DFT results

According to r2SCAN, LaPd3Ga4 (space group P4/mmm, No. 123) has a unscreened plasma energy of free electrons of 5.73 eV, a least unscreened plasma energy over polarisations of 3.92 eV, a lowest plasmon of 13.22 eV, a plasmonic quality −ε1/ε2 at 633 nm of 0.91, a sunlight absorbed by an opaque piece of 31 % and a daylight through a 10 nm film of 33 %.
According to r2SCAN, Sc2ZnIn5 (space group Amm2, No. 38) has a unscreened plasma energy of free electrons of 4.51 eV, a least unscreened plasma energy over polarisations of 4.45 eV, a lowest plasmon of 12.28 eV, a plasmonic quality −ε1/ε2 at 633 nm of 0.42, a sunlight absorbed by an opaque piece of 33 % and a daylight through a 10 nm film of 18 %.
According to r2SCAN, LaNi2Pt (space group R-3m, No. 166) has a unscreened plasma energy of free electrons of 4.55 eV, a least unscreened plasma energy over polarisations of 2.70 eV, a lowest plasmon of 22.57 eV, a sunlight absorbed by an opaque piece of 42 %, a daylight through a 10 nm film of 28 % and a width of hyperbolic range of 0.25 eV.
According to r2SCAN, NbIrSi (space group Pnma, No. 62) has a unscreened plasma energy of free electrons of 1.87 eV, a least unscreened plasma energy over polarisations of 1.65 eV, a lowest plasmon of 23.00 eV, a sunlight absorbed by an opaque piece of 45 %, a daylight through a 10 nm film of 17 % and a width of hyperbolic range of 0.00 eV.
At the r2SCAN level, Ca2Ag3ZnAl4 (space group P-4m2, No. 115) shows a unscreened plasma energy of free electrons of 6.19 eV, a least unscreened plasma energy over polarisations of 5.77 eV, a lowest plasmon of 11.46 eV, a plasmonic quality −ε1/ε2 at 633 nm of 0.76, a sunlight absorbed by an opaque piece of 28 % and a daylight through a 10 nm film of 33 %.
At the r2SCAN level, Sr2PdIn2 (space group C2/m, No. 12) shows a unscreened plasma energy of free electrons of 3.34 eV, a least unscreened plasma energy over polarisations of 1.83 eV, a lowest plasmon of 10.39 eV, a plasmonic quality −ε1/ε2 at 633 nm of 0.58, a sunlight absorbed by an opaque piece of 37 % and a daylight through a 10 nm film of 38 %.
At the r2SCAN level, PdRh2Te4 (space group C2/m, No. 12) shows a unscreened plasma energy of free electrons of 3.68 eV, a least unscreened plasma energy over polarisations of 2.85 eV, a lowest plasmon of 18.75 eV, a plasmonic quality −ε1/ε2 at 633 nm of 0.29, a sunlight absorbed by an opaque piece of 43 % and a daylight through a 10 nm film of 29 %.
At the r2SCAN level, SrMg2Sn2 (space group P4/nmm, No. 129) shows a unscreened plasma energy of free electrons of 3.32 eV, a least unscreened plasma energy over polarisations of 0.55 eV, a lowest plasmon of 11.66 eV, a sunlight absorbed by an opaque piece of 51 %, a daylight through a 10 nm film of 19 % and a width of hyperbolic range of 0.30 eV.
According to r2SCAN+rVV10, Nb2NiTe6 (space group C2/m) has a unscreened plasma energy of free electrons of 1.96 eV, a least unscreened plasma energy over polarisations of 0.73 eV, a lowest plasmon of 18.06 eV, a sunlight absorbed by an opaque piece of 57 %, a daylight through a 10 nm film of 35 % and a width of hyperbolic range of 0.05 eV.
According to r2SCAN+rVV10, Sr3Pd2Bi3 (space group Cmcm, No. 63) has a unscreened plasma energy of free electrons of 2.47 eV, a least unscreened plasma energy over polarisations of 2.09 eV, a lowest plasmon of 11.92 eV, a sunlight absorbed by an opaque piece of 57 %, a daylight through a 10 nm film of 38 % and a width of hyperbolic range of 0.00 eV.
At the r2SCAN level, CaMgZn (space group P-62m, No. 189) shows a unscreened plasma energy of free electrons of 5.06 eV, a least unscreened plasma energy over polarisations of 4.79 eV, a lowest plasmon of 10.79 eV, a plasmonic quality −ε1/ε2 at 633 nm of 0.79, a sunlight absorbed by an opaque piece of 25 % and a daylight through a 10 nm film of 31 %.
At the r2SCAN level, ScAu4Al3 (space group R-3m) shows a unscreened plasma energy of free electrons of 5.80 eV, a least unscreened plasma energy over polarisations of 5.64 eV, a lowest plasmon of 12.65 eV, a plasmonic quality −ε1/ε2 at 633 nm of 0.41, a sunlight absorbed by an opaque piece of 31 % and a daylight through a 10 nm film of 22 %.
At the r2SCAN level, Hf4NbIn3 (space group P4/mmm, No. 123) shows a unscreened plasma energy of free electrons of 3.57 eV, a least unscreened plasma energy over polarisations of 1.23 eV, a lowest plasmon of 14.87 eV, a sunlight absorbed by an opaque piece of 42 %, a daylight through a 10 nm film of 20 % and a width of hyperbolic range of 0.07 eV.
According to r2SCAN, CaHf4Pd5 (space group P4/mmm, No. 123) has a unscreened plasma energy of free electrons of 4.58 eV, a least unscreened plasma energy over polarisations of 3.52 eV, a lowest plasmon of 11.66 eV, a plasmonic quality −ε1/ε2 at 633 nm of 0.79, a sunlight absorbed by an opaque piece of 37 % and a daylight through a 10 nm film of 51 %.
According to r2SCAN, MgHfIr4Zn2 (space group P4/mmm, No. 123) has a unscreened plasma energy of free electrons of 5.75 eV, a lowest plasmon of 19.00 eV, a sunlight absorbed by an opaque piece of 43 %, a daylight through a 10 nm film of 20 %, a width of hyperbolic range of 0.00 eV and a mean interband ε2 from 800 to 2500 nm of 20.
According to r2SCAN+rVV10, Ba4GaAs4 (space group P4_2/nmc, No. 137) has a unscreened plasma energy of free electrons of 1.77 eV, a lowest plasmon of 10.29 eV, a sunlight absorbed by an opaque piece of 73 %, a daylight through a 10 nm film of 55 %, a width of hyperbolic range of 0.00 eV and a mean interband ε2 from 800 to 2500 nm of 4.0.
At the r2SCAN level, ZrAuGe2 (space group P4/nmm, No. 129) shows a unscreened plasma energy of free electrons of 4.46 eV, a least unscreened plasma energy over polarisations of 3.90 eV, a lowest plasmon of 16.16 eV, a plasmonic quality −ε1/ε2 at 633 nm of 0.10, a sunlight absorbed by an opaque piece of 38 % and a daylight through a 10 nm film of 18 %.
According to r2SCAN, Y2Ir4Ga3Ge (space group P-4m2, No. 115) has a unscreened plasma energy of free electrons of 4.11 eV, a least unscreened plasma energy over polarisations of 3.07 eV, a lowest plasmon of 15.31 eV, a plasmonic quality −ε1/ε2 at 633 nm of 0.06, a sunlight absorbed by an opaque piece of 42 % and a daylight through a 10 nm film of 24 %.
According to r2SCAN, CaScP (space group I4/mmm, No. 139) has a unscreened plasma energy of free electrons of 2.68 eV, a least unscreened plasma energy over polarisations of 1.18 eV, a lowest plasmon of 14.62 eV, a sunlight absorbed by an opaque piece of 67 %, a daylight through a 10 nm film of 64 % and a width of hyperbolic range of 0.31 eV.
According to r2SCAN, NbPtCu (space group P-6m2) has a unscreened plasma energy of free electrons of 6.18 eV, a least unscreened plasma energy over polarisations of 5.67 eV, a lowest plasmon of 13.23 eV, a sunlight absorbed by an opaque piece of 40 %, a daylight through a 10 nm film of 20 % and a width of hyperbolic range of 0.00 eV.
According to r2SCAN, Sc6Ge2As3Te (space group C2/m) has a unscreened plasma energy of free electrons of 2.81 eV, a least unscreened plasma energy over polarisations of 2.40 eV, a lowest plasmon of 16.84 eV, a sunlight absorbed by an opaque piece of 56 %, a daylight through a 10 nm film of 35 % and a width of hyperbolic range of 0.00 eV.
According to r2SCAN, Sc4Ni3Cu2 (space group C2/m, No. 12) has a unscreened plasma energy of free electrons of 3.78 eV, a least unscreened plasma energy over polarisations of 3.23 eV, a lowest plasmon of 12.83 eV, a plasmonic quality −ε1/ε2 at 633 nm of 0.07, a sunlight absorbed by an opaque piece of 42 % and a daylight through a 10 nm film of 30 %.
According to r2SCAN, Ba4PtAu2 (space group C2/m, No. 12) has a unscreened plasma energy of free electrons of 2.10 eV, a least unscreened plasma energy over polarisations of 1.89 eV, a lowest plasmon of 2.52 eV, a width of clear window above plasmon of 0.00 eV, a plasmonic quality −ε1/ε2 at 633 nm of 0.67 and a sunlight absorbed by an opaque piece of 51 %.
At the r2SCAN level, Ag2Zn4Al3 (space group C2/m, No. 12) shows a unscreened plasma energy of free electrons of 6.70 eV, a least unscreened plasma energy over polarisations of 6.10 eV, a lowest plasmon of 12.49 eV, a plasmonic quality −ε1/ε2 at 633 nm of 0.87, a sunlight absorbed by an opaque piece of 21 % and a daylight through a 10 nm film of 11 %.
According to r2SCAN, ordered Hf0.5Zr0.5Ge2 (space group Amm2, No. 38) has a unscreened plasma energy of free electrons of 3.66 eV, a least unscreened plasma energy over polarisations of 2.26 eV, a lowest plasmon of 18.14 eV, a sunlight absorbed by an opaque piece of 42 %, a daylight through a 10 nm film of 17 % and a width of hyperbolic range of 0.00 eV.
According to r2SCAN, TiPd8Sb2 (space group C2/m) has a unscreened plasma energy of free electrons of 3.29 eV, a least unscreened plasma energy over polarisations of 2.58 eV, a sunlight absorbed by an opaque piece of 39 %, a daylight through a 10 nm film of 17 %, a width of hyperbolic range of 0.00 eV and a mean interband ε2 from 800 to 2500 nm of 44.
At the r2SCAN level, VRh6Zn (space group P4/mmm, No. 123) shows a unscreened plasma energy of free electrons of 4.97 eV, a least unscreened plasma energy over polarisations of 4.50 eV, a lowest plasmon of 21.48 eV, a plasmonic quality −ε1/ε2 at 633 nm of 0.43, a sunlight absorbed by an opaque piece of 26 % and a daylight through a 10 nm film of 8 %.
According to r2SCAN, CaLa4Ga5 (space group P4/mmm, No. 123) has a unscreened plasma energy of free electrons of 3.54 eV, a least unscreened plasma energy over polarisations of 3.08 eV, a lowest plasmon of 11.32 eV, a plasmonic quality −ε1/ε2 at 633 nm of 0.22, a sunlight absorbed by an opaque piece of 38 % and a daylight through a 10 nm film of 19 %.
At the r2SCAN level, BaNi2Cu3 (space group Cmcm) shows a unscreened plasma energy of free electrons of 2.73 eV, a least unscreened plasma energy over polarisations of 1.88 eV, a lowest plasmon of 9.19 eV, a plasmonic quality −ε1/ε2 at 633 nm of 0.19, a sunlight absorbed by an opaque piece of 42 % and a daylight through a 10 nm film of 28 %.
According to r2SCAN, Ti3GaH (space group Pm-3m, No. 221) has a unscreened plasma energy of free electrons of 2.68 eV, a lowest plasmon of 4.57 eV, a width of clear window above plasmon of 0.00 eV, a plasmonic quality −ε1/ε2 at 633 nm of 0.18, a sunlight absorbed by an opaque piece of 40 % and a daylight through a 10 nm film of 25 %.
At the r2SCAN level, Ti5TaOs4 (space group P4/mmm, No. 123) shows a unscreened plasma energy of free electrons of 3.99 eV, a least unscreened plasma energy over polarisations of 2.88 eV, a lowest plasmon of 12.39 eV, a sunlight absorbed by an opaque piece of 45 %, a daylight through a 10 nm film of 13 % and a width of hyperbolic range of 0.00 eV.
At the r2SCAN level, Ba3Rh4Zn2 (space group C2/m) shows a unscreened plasma energy of free electrons of 2.09 eV, a least unscreened plasma energy over polarisations of 1.62 eV, a lowest plasmon of 9.09 eV, a plasmonic quality −ε1/ε2 at 633 nm of 0.03, a sunlight absorbed by an opaque piece of 47 % and a daylight through a 10 nm film of 29 %.